First-principles data

crystal, space group, method, total magnetic moment per atom [μB/atom]
YCI, C2/m, optB86b-vdW, 0.0
CaBi2Te4, R-3m, rev-vdW-DF2, 0.0
MgBeS2, Pna21, HSE06, 0.0
CuGa3, Immm, r²SCAN, 0.0
HP-bismuth sesquioxide, P31c, r2SCAN+rVV10, 0.0
InSb3Te6, R3m, HSE06+D3, 0.0
NaGdTiO4, Pbcm, r2SCAN+U, 0.0
NbSbO5, Cc, r²SCAN, 0.0
BaRe2O8·H2O, P-1, r2SCANh, 0.0
In2Ti2O7, Fd-3m, HSE06, 0.0
CaSn(BO3)2, R-3, r²SCAN, 0.0
NaP4N7, C2/c, HSE06, 0.0